Calculated properties

We ran HISS+SOC on Ir₇Cu (space group Fm3̄m) (-3% biaxial strain in the (001) plane, other dimensions held) (remark: doubtful: the average over energy may be far from the value at the Fermi level itself, and can even change the other way) and found that its D(E) averaged from about 0.2 eV below to about 0.2 eV above EF is 0.603 states/eV per atom.

When La₃Sb₂Te (space group P3̄m1) is calculated with OFR2, the D(E) averaged from about 0.2 eV below to about 0.2 eV above EF is 0.371 states/eV per atom.

When SbBSe (space group R3̄m) (+4.5% biaxial strain in the (0001) plane, other dimensions held) is calculated with HSE06, the calculated band gap Eg is 0.0 eV.

We ran PBEsol on PtSr₂H₄ (space group I4/mmm) and found that its ΔHf is -0.6 eV atom⁻¹.

When Zr₂CaBaO₆ (space group Amm2) is calculated with r2SCAN, the electron effective mass m* is 0.75 m_0.

When C₁₀H₁₂Sb₂O₄ (space group P1̄) is calculated with HSE06+D3(BJ), the calculated band gap Eg is 4.7 eV.

We ran LDA on Cs4RbCuO2Se (space group P4/mmm) and found that its calculated band gap Eg is 0.6 eV.

We ran AM05 on ZnAuAgSiTe₄ (space group I4̄) and found that its incompressibility is 51 GPa.

We ran r2SCAN on Pt₃LaGe (space group P4mm) and found that its ΔHf is -1.0 eV atom⁻¹.

When Tl₃AsS₃ (space group R3m) (+1.6% biaxial strain in the (0001) plane) is calculated with PBEsol (remark: doubtful), the relative permittivity εr (electronic contribution, averaged over directions) is 11.03 and the directionally averaged long-wavelength refractive index is 3.321.

We ran PET-OMat-S+D3(BJ) (machine-learned potential) on Sn₂ZrS₂Se₄ (space group Cm) (at 4 GPa) and found that its average volume per atom is 22 Å^3/atom.

When Zn₄CdSe₃Te₂ (space group Cm) (+1.6% biaxial strain in the (001) plane) is calculated with r2SCAN, the electron effective mass m* is 0.11 m_0.

When SnAgCs₂Br₅Cl (space group I4mm) is calculated with PBEsol (remark: without LO-TO splitting), the top zone-centre optical mode is 205 cm^-1.

We ran SCAN on P2S2Se (space group R-3m) and found that its calculated lowest direct bandgap is 0.723 eV.

When In₂AlSb₃ (space group Imm2) (-2% uniaxial strain along [100]) is calculated with r2SCAN, the first-shell Al bond distance (max.) is 3.741 Å and the average strain perpendicular to the loading direction is 0.155 %.

We ran PBEsol on CoCr (space group Pm3̄m) (on the lattice of CrAl) and found that its D(E) averaged from about 0.4 eV below to about 0.4 eV above EF is 1.943 states/eV per atom, its degree of spin polarisation around EF is -25.70 %, its modulus of rigidity (Hill average) is 22.43 GPa, its Young's modulus E in the Hill approximation is 56.76 GPa, its largest local magnetic moment (spin contribution) is 2.571 Bohr magnetons and its Poisson's ratio (Voigt–Reuss–Hill average) is 0.265.

When SmS₂ (space group P2₁/c) is calculated with PET-OMat-S (machine-learned potential), the average volume per atom is 21 Å^3/atom.

We ran PBEsol+DMFT on Mo₂VHfN₄ (space group P3m1) (+0.5% biaxial strain in the (0001) plane) and found that its largest local d moment surviving at long times in the paramagnet is 0.558 Bohr magnetons, its largest instantaneous d-electron local moment is 1.812 Bohr magnetons and its quasi-particle mass in units of the bare band mass is 1.492.

When Pb₃STeSe (space group C2/m) (-1.2% biaxial strain in the (100) plane) is calculated with r2SCAN+rVV10, the calculated lowest direct bandgap is 0.652 eV.

When Ge₂H₁₂B₂N₂ (space group P2₁/c) is calculated with optB88-vdW, the calculated band gap Eg is 4.0 eV.

When Ta3Ni4 (space group I4/mmm) is calculated with r2SCAN, the D(E) averaged from about 0.2 eV below to about 0.2 eV above EF is 0.466 states/eV per atom.

We ran PBEsol on Ge4SeSTe2 (space group I-4) and found that its calculated band gap Eg is 0.0 eV.

We ran HSE06 on KHBr₂ (space group R3̄m) and found that its incompressibility is 9 GPa.

When AlGaInTe₃ (space group Cm) (+0.8% biaxial strain in the (001) plane) is calculated with r2SCAN+D3(BJ), the electron effective mass m* is 0.26 m_0.